DFT results

When Sc₆GeSe₅ (C2/m) is calculated with phonons alone in r²SCAN, at 300 K, the mean free path of electrons at 300 K in r2SCAN is 5.5 nm.

When PdBi3 (Pnma) is calculated with r²SCAN+rVV10, the bulk modulus is 44 GPa.

When Na9CoSi6O18 (R-3) is calculated with the Bethe-Salpeter equation (on r²SCAN's bands), the binding energy of the lowest singlet exciton by the Bethe-Salpeter equation is 3.922 eV, the separation of the lowest singlet from the first that isn't dark is 3120 meV and the height of the lowest singlet exciton above the lowest triplet is 773.3 meV.

When Sn₂CuCaLiTe₄ (R3m) is calculated with HSE06, the calculated least direct gap is 1.20 eV and the density is 5.51 g/cm³.